Computed values

compound & symmetry & system & method & remark & result \\
\hline
Ta₂AlC (tantalum aluminum carbide) & P6₃/mmc & Cl bound to the Al vacancy, Cl coordinated by 3 Ta, vacancy formation energy included, Cl referenced to Cl₂ gas and removed Al to elemental Al & r2SCAN meta-GGA & not checked against measurements & energy of solution ΔE_sol (ZPE not included) 2.68 eV; zero-point-corrected energy of solution ΔE_sol 2.72 eV \\
an extra Bi atom in amorphous NbN & - & relaxed from the largest voids, mean over sites & PBEsol on r2SCAN geometries & not checked against measurements; a learned potential made the glass; the glass settled further at some sites & heat of solution relative to bulk Bi 2.22 eV \\
TaN & P-62m & Re on Ta's site, the lowest of the inequivalent sites, rich limits set by the pure elements or spontaneous vacancies, ignoring other compounds & r2SCAN meta-GGA & not checked against measurements; may not be converged with the cell's size & dissolution energy of Re from bulk Re (Ta-rich) 3.33 eV; dissolution energy of Re from bulk Re (N-rich) 0.63 eV \\
WC (tungsten carbide) & P6̄m2 & indium dopant on a carbon site & RPBE on r2SCAN geometries & not checked against measurements & heat of solution of indium (references: bulk In, diamond-phase carbon) 10.83 eV \\
a-CaMgSi₂O₆ & - & one N2 molecule, min.-energy site, 1 cell, d(center–nearest atom) = 2.71 Å in pristine glass, min. contact d(N···Mg) = 2.64 Å & PBE0-D3(BJ) on r2SCAN+rVV10 geometries & not checked against measurements; a learned potential made the glass & energy of solution from the gas phase (negative if energetically favourable) -0.33 eV \\
Mo3Si & Pm-3n & Zr on Si's site & r2SCAN meta-GGA & not checked against measurements & Zr impurity formation energy, referenced to bulk Zr and bulk Si 2.70 eV \\
V₂AlC (vanadium aluminum carbide) & P6₃/mmc & rhodium dopant on a vanadium site & optB86b-vdW on r2SCAN geometries & not checked against measurements & Rh impurity formation energy, referenced to bulk Rh and bulk V 1.27 eV \\
Ta₄N₃ (tantalum nitride) & I4/mmm & germanium interstitial, ordered-vacancy NaCl-type structure & r2SCAN meta-GGA & not checked against measurements; the ideal crystal is unstable in this method & heat of solution of Ge from bulk germanium 4.48 eV \\
VN (vanadium nitride) & P6̄m2 & palladium dopant on a nitrogen site, chemical potentials bounded by the elemental phases or spontaneous vacancy formation, competing compounds not considered & optB86b-vdW on r2SCAN geometries & not checked against measurements & dissolution energy of Pd from bulk Pd (V-rich) 7.02 eV; dissolution energy of Pd from bulk Pd (N-rich) 9.75 eV \\
Co atom dissolved interstitially in amorphous As₂Se₃ & - & charge state q = -1, electron chemical potential at midgap, average over the cells' most stable sites & HSE06 on r2SCAN geometries & not checked against measurements; a learned potential made the glass; the guest binds to a flaw of the glass in some cells & solution energy relative to a free Co atom -3.70 eV \\
RhSi (rhodium silicide) & Pnma & phosphorus interstitial, energetically most favorable site, P supplied by PH₃ precursor, H₂ given off & r2SCAN+rVV10 on rescaled r2SCAN geometries & not checked against measurements; the lowest interstitial has a host atom off its site, which may take a high barrier to reach; in the undisturbed crystal it would dissolve less, bind to vacancies more strongly and perhaps move faster & energy of solution ΔE_sol (ZPE not included) 2.38 eV; impurity solution energy after r2SCAN zero-point correction 2.19 eV \\
TiSi₂ (titanium silicide) & Fddd & osmium dopant on a titanium site, chemical potentials bounded by the elemental phases or spontaneous vacancy formation, competing compounds not considered & optB86b-vdW on r2SCAN geometries & not checked against measurements & dissolution energy of Os from bulk Os (Ti-rich) 0.83 eV; dissolution energy of Os from bulk Os (Si-rich) -0.83 eV \\
intermetallic Ni₂Al₃ & P3̄m1 & zinc dopant on an aluminum site, lowest of the nonequivalent sites, elemental-reference or zero-vacancy-energy bounds for the rich limits, equilibrium with other compounds disregarded & optB86b-vdW on r2SCAN geometries & not checked against measurements & dissolution energy of Zn from bulk Zn (Ni-rich) -0.25 eV; dissolution energy of Zn from bulk Zn (Al-rich) 0.78 eV \\
Pt atom dissolved interstitially in amorphous TaB₂ & - & optimized from starting points in the largest free-volume pockets, avg. over sites & r2SCAN meta-GGA & not checked against measurements; a learned potential made the glass & heat of solution relative to bulk Pt 0.48 eV \\
Ir atom dissolved interstitially in amorphous GeO₂ & - & charge state q = +3, electron chemical potential at midgap, average over the cells' most stable sites & r2SCAN meta-GGA & not checked against measurements; a learned potential made the glass & heat of solution relative to bulk Ir 5.03 eV; solution energy relative to a free Ir atom -2.07 eV \\
intermetallic RhAl & Pm3̄m & calcium dopant on an aluminum site & optB86b-vdW on r2SCAN geometries & not checked against measurements & Ca impurity formation energy, referenced to bulk Ca and bulk Al 1.76 eV \\